Calculated properties

According to transition-state theory on optB88-vdW//r²SCAN+rVV10, the reaction O-[C3H9Si]* + Si(NCO)4 → O-Si(NCO)3* + [C3H9Si]NCO at a full inhibitor layer of (dimethylamino)trimethylsilane (bound by SiMe3(NMe2) + H* → SiC3H9* + C2H7N; 0.7 per nm²) on methylated amorphous SiO2 with 2.8 Si-CH3/nm² and 1.4 OH/nm² (model of SiOCH) (lateral cell area 1.45 nm², under 10 Pa of gas) (remark: not checked against measurements; one patch of a glass that a learned potential made; the slab may have a lower form; with estimated vibrations) has a log10 of the rate constant from the adsorbed state in s⁻¹ at 250 °C of -11.9.
According to transition-state theory on optB88-vdW//r²SCAN+rVV10, the reaction Hf(NMe2)4 → Hf(NMe2)3* + NMe2* (Hf(NMe2)4 = tetrakis(dimethylamido)hafnium) at a full inhibitor layer of (dimethylamino)trimethylsilane (bound by SiMe3(NMe2) + H* → SiC3H9* + C2H7N; 3.1 per nm²) on HfO2(-111) (monoclinic, hydroxylated, terminal OH 2.3/nm², bridging OH 2.3/nm²) (lateral cell area 1.31 nm², under 10 Pa of gas) (remark: not checked against measurements; from a constrained structure, not a true saddle; with estimated vibrations) has a log10 of the rate constant from the adsorbed state in s⁻¹ at 250 °C of -40.1.
At the transition-state theory on optB88-vdW//r²SCAN+rVV10 level, the reaction [C4H9S]* + Ru(acac)2(CO)2 → [C4H9S]Ru(acac)2(CO)* + CO (Ru(acac)2(CO)2 = bis(acetylacetonato)dicarbonylruthenium) at a full inhibitor layer of butanethiol (bound by BuSH → C4H9S* + ½ H2; 5.6 per nm²) on bare TiN(100) (1.78 nm² cell, gas at 10 Pa) (remark: not checked against measurements; from a constrained structure, not a true saddle; the reference layer relaxed to a lower form; with estimated vibrations) shows a log10 of the rate constant from the adsorbed state in s⁻¹ at 250 °C of -53.3.
According to transition-state theory on HSE06-D3(BJ)//r²SCAN+rVV10, the reaction N-H* + HfCp(NMe2)3 → N-Hf(C5H5)(NMe2)2* + HNMe2 (HfCp(NMe2)3 = (cyclopentadienyl)tris(dimethylamido)hafnium) on β-Si3N4(0001) with 6.0 Cl and 6.0 NH per nm² (1.50 nm² cell, gas at 10 Pa) (remark: r2SCAN+rVV10 missed its lab check on sticking probabilities; a higher saddle may lie on the way; an unconfirmed saddle; an upper limit; with estimated vibrations) has a log10 of the rate constant from the adsorbed state in s⁻¹ at 250 °C of -24.1.